Computed values

clean NiSi(010) slab (Miller indices referred to the Pnma cell with b shortest), I atom (in I2Ti; bonded to Ti, and to Ni of the surface; one of 2 alike) of reacted TiI4 (split into I2Ti (on Ni and Si), I (on Si) and I (on Ni)), surface concentration Γ = 0.89 nm⁻²
functional: r²SCAN on r²SCAN+rVV10 geometries
remark: the thin slab distorts; the surface is metastable, as it has a lower form; other products may be lower
Bader atomic charge q(I) in the electronic ground state: -0.43 e
net Bader charge of the core-ionized iodine atom, core-hole charge included: 0.02 e
adsorbate's uptake of Bader electrons in response to core ionisation (overstates the charge transfer): 0.71
range of initial-state I 3d5/2 core-level shifts among like atoms (max − min): 0.10 eV

Pt (Fm-3m), interstitial I, most stable site, I next to 9 Pt, host Pt displaced off the lattice sites
functional: r2SCAN meta-GGA
remark: run without spin, though r2SCAN would give the crystal moments
Bader charge on I: 0.72 e
V_Bader(I): 15.6 Å3

clean (100)-oriented TiN surface, I atom (bonded to H, and to Ti of the surface) of intact adsorbed HI, surface concentration Γ = 0.86 nm⁻²
functional: r²SCAN on r²SCAN+rVV10 geometries
remark: at best metastable, as a reacted form is lower
Bader atomic charge q(I) in the electronic ground state: 0.03 e
net Bader charge of the core-ionized iodine atom, core-hole charge included: 0.24 e
adsorbate's uptake of Bader electrons in response to core ionisation (overstates the charge transfer): 0.90

hydroxylated monoclinic HfO2(-111), with 2.3 terminal OH and 2.3 bridging OH per nm², I atom (in I3Si; bonded to Si, and to Hf of the surface) of reacted SiI4 (split into I3Si (on Hf and O) and I (on Hf)), coverage 0.76 per nm²
functional: r²SCAN on r²SCAN+rVV10 geometries
remark: other products may be lower
Bader atomic charge q(I) in the electronic ground state: -0.49 e
net Bader charge of the core-ionized iodine atom, core-hole charge included: 0.09 e
adsorbate's uptake of Bader electrons in response to core ionisation (overstates the charge transfer): 0.19

α-cristobalite SiO2(101) with 4.9 single silanols per nm², I atom (bonded to Al; accepting an H bond from O; one of 3 alike) of intact adsorbed AlI3, coverage 0.61 per nm²
functional: r²SCAN on r²SCAN+rVV10 geometries
Bader atomic charge q(I) in the electronic ground state: -0.70 e
net Bader charge of the core-ionized iodine atom, core-hole charge included: 0.06 e
adsorbate's uptake of Bader electrons in response to core ionisation (overstates the charge transfer): 0.09
range of initial-state I 3d5/2 core-level shifts among like atoms (max − min): 0.23 eV

CoSi2(111) (bare, Si-Co-Si termination), I atom (bonded to Ti, and to Co and Si of the surface; one of 2 alike) of intact adsorbed TiI4, surface concentration Γ = 0.91 nm⁻²
functional: r²SCAN on r²SCAN+rVV10 geometries
remark: partly dissociated, with a bond stretched by over 18%; at best metastable, as a reacted form is lower
Bader atomic charge q(I) in the electronic ground state: -0.32 e
net Bader charge of the core-ionized iodine atom, core-hole charge included: 0.03 e
adsorbate's uptake of Bader electrons in response to core ionisation (overstates the charge transfer): 0.75

clean (100)-oriented MgO surface, I atom (bonded to Si, and to Mg of the surface; one of 2 alike) of intact adsorbed SiH2I2, surface concentration Γ = 0.71 nm⁻²
functional: r²SCAN on r²SCAN+rVV10 geometries
Bader atomic charge q(I) in the electronic ground state: -0.63 e
net Bader charge of the core-ionized iodine atom, core-hole charge included: 0.07 e
adsorbate's uptake of Bader electrons in response to core ionisation (overstates the charge transfer): 0.14